First-principles data

the gas-phase dissociative ionization e⁻ + P(NEt2)2(OH) → P(NEt2)2 + OH⁺ + 2 e⁻ by ωB97M-V//ωB97X-D3(BJ) (remark: not checked against measurements) -> thermochemical onset at 0 K 17.14 eV
substitutional N on an O site with added H near the amorphous Al2O3/amorphous InGaZnO4 interface, 0.6 Å into the amorphous InGaZnO4 from interface 2 by TASK (remark: one site in one model; one charge is only metastable; the glass itself may hold the carrier; the passivant doesn't stay bonded at the defect; includes a wider rearrangement of the stack; an unsure charge correction; the same calculation in HSE06 missed its lab check) -> ε(+3/+2) − E_VBM, a-InGaZnO4 -0.14 eV
cubic yttrium sesquioxide (Ia-3, no. 206), Si_Y–O_i center, charge +1, C1 symmetry, local vibrational mode: the highest of 5, mainly a stretch of O-O by r²SCAN (remark: its lab check passed, but had no case like this) -> harm. freq. 946 1/cm, ω_harm (defect ²⁸Si → ³⁰Si) 944 1/cm, harmonic frequency ω with the defect oxygen atom labeled as ¹⁸O instead of ¹⁶O 922 1/cm, harmonic wavenumber ν̃ with oxygen-18 substituted for one oxygen-16 atom at a distance of 1.47 Å from the defect's oxygen 928 1/cm
OH-terminated amorphous SiO2 (4.1 OH nm⁻²), C atom (in CH5OSi; bonded to 3 H and Si) of the adsorbed product of the step O-SiHMe(OEt)* + H2O → O-SiHMe(OH)* + EtOH (earlier: SiHMe(OEt)2 binds at O-H and loses OEt as EtOH), coverage 0.69 per nm² by r²SCAN ΔSCF on r²SCAN+rVV10 geometries (remark: not checked against measurements; one small patch, and a learned potential made the glass; the surface is metastable, as it has a lower form; the product may have lower forms) -> core-level C 1s binding-energy shift (relative to C bonded to 3 H and Si in gaseous SiHMe(OEt)2) 0.11 eV, initial-state part of the C 1s shift (relative to C bonded to 3 H and Si in gaseous SiHMe(OEt)2) 0.54 eV, final-state (screening) part of the C 1s shift (relative to C bonded to 3 H and Si in gaseous SiHMe(OEt)2) -0.43 eV
the reaction CH2NHC* → CHNHC* + H* on Co/Si-terminated CoSi2(110) by harmonic transition-state theory on rev-vdW-DF2 (remark: this method missed its lab check on barriers) -> log10 k_fwd (s⁻¹) at 200 °C 8.8, log10 k_fwd (s⁻¹) at 300 °C 9.5, log10 k_fwd (s⁻¹) at 400 °C 10.1, 300 °C reverse rate constant per site at unit coverages, log10(k/s⁻¹) 9.0
substitutional Nb at the Ir site 4.4 Å below the Al/Ir-terminated IrAl(110) surface by r²SCAN+rVV10 on rescaled rev-vdW-DF2 geometries (remark: the same calculation in rev-vdW-DF2 missed its lab check on pure metals) -> reaction energy ΔE for host + Nb(s) → Nb-substituted host + Ir(s) 3.00 eV
aqueous cleavage of the B-O bond of B(OH)F-OSi(OH)3 (a cluster model of borosilicate glass) by HF with H3PO4, 3 further explicit waters, etchant at 1 mol/L, its parts already together, associative path by ωB97M-V/SMD//B3LYP-D4 (remark: this method missed its lab check; rough, as its top isn't a saddle) -> ΔE‡_elec(gas) contribution to ΔG‡ (25 °C) 57.6 kJ mol⁻¹, continuum solvation contribution to ΔG‡ at 25 °C 1.4 kJ mol⁻¹, ZPE contribution to ΔG‡ at 25 °C -5.9 kJ mol⁻¹, thermal enthalpy part of the Gibbs energy barrier at 25 °C 2.3 kJ mol⁻¹, entropic barrier −TΔS‡ at 25 °C -7.7 kJ mol⁻¹
baddeleyite (zirconium(IV) oxide), Ni_Zr, charge -1, spin 1/2, about C1 symmetry, nucleus: Ni with 6 O at 1.86 to 2.19 Å, part of the defect and with the most spin by DD-PBE0 on HSE06 geometries (remark: transition-metal guests' couplings missed their lab check; much of the isotropic part may be the PAW potential's error; the orbital term is left out, and may be large) -> A_iso(⁶¹Ni) 37.2 MHz
c-elemental silicon, Cu_i, charge 0, spin 1/2, about Td symmetry, nucleus: Si with 4 Si at 2.35 to 2.36 Å, 4.78 Å from the atom with the most spin, mean of 4 alike by PBEsol on HSE06 geometries (remark: probably depends on the cell's size; the isotropic part lacks core polarization) -> ²⁹Si isotropic hyperfine coupling constant -59.7 MHz, anisotropic ²⁹Si hyperfine constant b (A∥ = a + 2b) -1.96 MHz
4H-carborundum (P63mc, no. 186), vanadium substituting for silicon, 4H polytype, charge 0, spin 1/2, on the quasi-cubic site of Si, about Cs symmetry by DD-PBE0 on HSE06 geometries -> total spin population on the C atoms -0.05 electrons, total spin population on the Si atoms 0.07 electrons, total spin population on the V atoms 0.98 electrons
a-InGaZnO4 (6.9 OH/nm²), band of the bend of OH bonded to two Zn (one mode per cell) at the reacting site before the step O-H* + TiCl4 → O-TiCl3* + HCl, 1.2 nm² cell by GGA-PBEsol (remark: not checked against measurements; one small patch, and a learned potential made the glass; rough, from few k-points) -> infrared intensity per cell, sum of the two in-plane polarizations 160 km/mol
HfSiO4 (I41/amd), Al on Si's site next to Ti on Hf's site, charge 0, spin 1/2, about Cs symmetry, nucleus: O with 1 Si at 1.63 Å and 2 Hf at 2.11 to 2.29 Å, 2.85 Å from the atom with the most spin, mean of 2 alike by r²SCAN on HSE06 geometries -> N↑ − N↓ in the atom's Voronoi cell 0.025 electrons
amorphous In-Ga-Zn oxide (In:Ga:Zn = 2:1:3), O atom (bonded to 1 In and 2 Ga; 3.11 Å from the defect) at an O vacancy (charge +2; the missing O was bonded to 2 Ga and 1 Zn; nearest metals Ga at 1.4 Å, Zn at 2.2 Å, Ga at 2.5 Å, Zn at 2.7 Å and Zn at 2.8 Å) by HSE06 on r²SCAN geometries (remark: such values missed their lab check; a learned potential made the glass; includes a lasting rearrangement of the glass) -> ¹⁷O quadrupolar coupling constant C_Q 4.93 MHz
Ru(10-10) with a terrace Cl coverage of 1.1 nm⁻², etch step *RuOCl + *Cl → RuOCl2(g) (the Ru is an adatom, and takes Cl from the terrace), 0.92 nm² cell by r²SCAN+rVV10 (remark: r2SCAN+rVV10's magnetism here may be an artefact) -> interatomic Ru-Cl distance in the activated complex (bond made by the reaction) 3.23 Å, Ru-Cl separation at the saddle point (bond broken in the reaction) 3.43 Å, ν_imag of the transition state (lower bound) 73 1/cm
H-transfer step from adsorbed WO(C2H5)F3 to the W(110) surface, WO(C2H5)F3* → WO(C2H4)F3* + H* by rev-vdW-DF2 -> C-H bond length in the transition state (breaking bond) 1.56 Å, magnitude of the TS imaginary frequency with the slab atoms held fixed 961 1/cm, net Bader charge on the adsorbate in the activated complex -1.79 e, zero-point vibrational energy correction to the forward reaction barrier -0.21 eV
Si3N4 (amorphous, surface NH2: 4.3 nm⁻², surface NH: 4.3 nm⁻²), etch step (*N)3Si(OH) + H2O(g) + H2O(g) → (*N)2Si(OH)2 + *NH + H2O(g) (H2O breaking the Si-N back bond, with a second H2O as the proton's relay), at the Si that starts bonded to O at 1.65, N at 1.74, N at 1.75 and N at 1.77 Å, whose 1.75 Å bond breaks, 1.16 nm² cell by r²SCAN+rVV10 (remark: one patch of a glass that a learned potential made; one site of one small amorphous model; the surface is metastable, as it has a lower form) -> position of the slab's highest filled level prior to reaction, with the vacuum level set to zero -4.68 eV, lowest unoccupied level of the slab relative to the vacuum level before reaction -0.86 eV, dipole change Δμ per cell along the outward surface normal (TS minus starting surface) -0.25 e Å, Hirshfeld partial charge on the reacting nitrogen in the transition state -0.27 e
rutile titanium(IV) oxide, Cu_Ti, net spin 2 μB at charge -1 and 1 μB at charge -2 by DD-r²SCAN + one-dimensional multiphonon theory with HSE06 coupling (remark: depends on the cell's size; such values missed their lab check badly, and real capture can be far faster) -> direct multiphonon electron capture cross-section at room temperature, charge state -1 5.1e-23 cm²
distorted cubic TaN(100) without adsorbates, C atom (bonded to 2 H, C and Al, and to Ta of the surface; one of 2 alike) of intact adsorbed AlEt3, coverage 0.65 per nm² by r²SCAN ΔSCF on r²SCAN+rVV10 geometries (remark: its lab check passed, but had no case like this; the thin slab distorts; the surface is metastable, as it has a lower form; the slab is probably too thin, so it may be 0.4 eV off) -> C 1s binding energy (referenced to the Fermi level, calibrated to one measured line) 284.73 eV
amorphous indium-gallium oxide (1:5 In:Ga), Ga atom (bonded to 5 O; 2.53 Å from the defect) at an O vacancy (charge +2; the missing O was bonded to 1 In and 2 Ga; nearest metals Ga at 2.5 Å, In at 2.7 Å, In at 3.4 Å, Ga at 3.6 Å and Ga at 3.7 Å) by LAK on r²SCAN geometries (remark: such values missed their lab check; a learned potential made the glass; includes a lasting rearrangement of the glass) -> ⁷¹Ga NMR quadrupolar coupling parameter C_Q 34.6 MHz
W–O bond scission in WO2(OH)-OWO2OH, a molecular model of WO3, via acidic hydrolysis with H3O⁺ in water, 2 further explicit waters, etchant at 1 mol/L, hydrolysis by ωB97M-V/SMD//B3LYP-D4 (remark: this method missed its lab check; the change with temperature is unreliable; rough, as its top isn't a saddle; the metal has fewer neighbors than in many solids, so may react far more easily than its film; the metal may hold too few waters; ωB97M-V's barriers on metals are below measured ones; forms with a further bridge, which can be much lower, were left out) -> overall free-energy barrier ΔG‡ (80 °C, largest climb from the reactants or any earlier minimum) 26.4 kJ mol⁻¹, log10 of the pseudo-first-order Eyring rate constant per bond in s⁻¹ at 80 °C and 1 mol/L etchant 9.0, overall free-energy barrier ΔG‡ (160 °C, largest climb from the reactants or any earlier minimum) 40.4 kJ mol⁻¹, log10 of the pseudo-first-order Eyring rate constant per bond in s⁻¹ at 160 °C and 1 mol/L etchant 8.1
vacancy-compensated Be-doped Pca2₁ HfO2, Be on 3.12% of cation sites and vacancies on 1.56% of O sites, (111) film at +2% biaxial strain, one quasi-random Hf31BeO63 cell, uniform polarization reversal with oxygen crossing the cation planes, through Pbcm by GGA-PBEsol (remark: not checked against measurements) -> polarization switching barrier 194.2 meV per formula unit, E_reversed − E_initial (dopants fixed in place) 18.9 meV per formula unit, Psp (half the switching charge along c) 75.6 μC/cm2
a-In2O3, O atom (bonded to 3 In; 3.31 Å from the defect) at interstitial H (charge -1; as H on metal; nearest metals In at 1.9 Å, In at 2.8 Å, In at 2.8 Å, In at 3.1 Å and In at 3.5 Å) by r²SCAN (remark: not checked against measurements; a learned potential made the glass; usually not the lowest form at this charge; without the cell's charged background, about 0.2 eV higher per unit of positive charge; with the core hole its sign may differ) -> initial-state contribution to the O 1s binding energy shift from the average over O atoms in the defect-free film -0.42 eV, change in the atom's initial-state O 1s binding energy on introducing the defect 0.01 eV
a-InGaZnO (In:Ga:Zn = 1:3:6), Zn atom (bonded to 4 O; 3.31 Å from the defect) at interstitial H (charge -1; as H on metal; nearest metals Ga at 1.6 Å, Ga at 2.0 Å, Ga at 2.9 Å, In at 3.0 Å and Zn at 3.3 Å) by r²SCAN (remark: not checked against measurements; a learned potential made the glass; usually not the lowest form at this charge; without the cell's charged background, about 0.2 eV higher per unit of positive charge; with the core hole its sign may differ) -> initial-state contribution to the Zn 1s binding energy shift from the average over Zn atoms in the defect-free film 0.22 eV, change in the atom's initial-state Zn 1s binding energy on introducing the defect -0.10 eV
cerium-doped HfO2 in the polar Pca2_1 phase, Ce on 12.5% of cation sites, (001) film at +2% biaxial strain, one quasi-random Hf28Ce4O64 cell, uniform polarization reversal with oxygen crossing the cation planes, through Pbcm by r²SCAN+rVV10 -> mean anion–cation relative displacement 0.764 Å, path-averaged Z* per anion -2.11 e
Ta(110) with a terrace F coverage of 3.3 nm⁻², etch step *TaOF + *F → TaOF2(g) (the Ta is an adatom, and takes F from the terrace), 1.23 nm² cell by transition-state theory on RPBE//r²SCAN+rVV10 (remark: not checked against measurements; its electronic state is in doubt; the products lie above the transition state) -> log10[k(25 °C)/s⁻¹] for crossing the barrier -4.8, log10[k(250 °C)/s⁻¹] for crossing the barrier 2.8, log10[k(600 °C)/s⁻¹] for crossing the barrier 6.8
gaseous CF3, name: trifluoromethyl radical by binary-encounter-Bethe (BEB) theory on G0W0 levels//ωB97X-D3(BJ) (remark: not checked against measurements) -> total EI cross section (12 eV) 0.0208 Å², total EI cross section (15 eV) 0.110 Å², total EI cross section (20 eV) 0.533 Å², total EI cross section (30 eV) 2.00 Å², total EI cross section (50 eV) 3.78 Å², total EI cross section (70 eV) 4.59 Å²
amorphous In-Ga oxide (In:Ga = 3:1), In atom (bonded to 6 O; 3.95 Å from the defect) at an O vacancy holding one H (charge +1; as H on metal; the missing O was bonded to 3 In and 1 Ga; nearest metals In at 2.0 Å, In at 2.4 Å, Ga at 2.5 Å, In at 2.6 Å and In at 2.8 Å) by r²SCAN (remark: not checked against measurements; a learned potential made the glass; includes a lasting rearrangement of the glass; without the cell's charged background, about 0.2 eV higher per unit of positive charge; with the core hole its sign may differ) -> initial-state contribution to the In 1s binding energy shift from the average over In atoms in the defect-free film 0.18 eV, change in the atom's initial-state In 1s binding energy on introducing the defect 0.04 eV
reaction RhCp(CO)2* → Rh(CO)2* + (Cp)* on Rh(111) precovered with 7.6 CO per nm², 1.57 nm² cell by harmonic transition-state theory on optB88-vdW//rev-vdW-DF2 (remark: the same calculation in rev-vdW-DF2 missed its lab check on clean surfaces' barriers; DFT didn't follow the whole path; may be too fast, as any rise to the separated fragments isn't counted) -> log10 k_fwd (s⁻¹) at 200 °C -4.2, log10 k_fwd (s⁻¹) at 300 °C -1.3, log10 k_fwd (s⁻¹) at 400 °C 0.7, log₁₀ of the reaction probability per gas-surface collision at 300 °C, without blocking by the layer 0.0
second transition state in the aqueous cleavage of the Si-O bond of Si(OH)3-OSO2OH (a cluster model of SiO2 in sulfuric acid) by water (helped by NH3), 3 further explicit waters, etchant at 1 mol/L, associative path; at this point: Si-O breaks by B3LYP-D4/C-PCM -> Si(central)–O(leaving) bond length 2.340 Å, magnitude of the imaginary wavenumber 155 1/cm
bare (001) surface of monoclinic HfO2, intact adsorbed B2H6, coverage 0.95 per nm² by r²SCAN on r²SCAN+rVV10 geometries (remark: the surface is metastable, as it has a lower form; at best metastable, as a reacted form is lower; a bond of the surface opens) -> change in the vacuum energy level from the adsorbate-free to the adsorbate-covered surface -0.35 eV
amorphous gallium-zinc oxide (1:1 Ga:Zn), O atom (neighbours Ga at 1.88 Å (which has 4 O), Ga at 1.89 Å (4 O), Zn at 1.99 Å (4 O); 2.38 Å from the defect) at an O vacancy holding one H (charge +1; as H on metal; the missing O was bonded to 2 Ga and 2 Zn; nearest metals Ga at 1.8 Å, Ga at 2.1 Å, Zn at 2.4 Å, Zn at 2.4 Å and Zn at 3.5 Å) by r²SCAN (remark: such values missed their lab check; a learned potential made the glass) -> ¹⁷O quadrupolar coupling constant C_Q 6.13 MHz, EFG asymmetry parameter η 0.22
gaseous Ru(acac)3, acac: acetylacetonate by ωB97X-D3(BJ) -> total dipole moment 0.90 D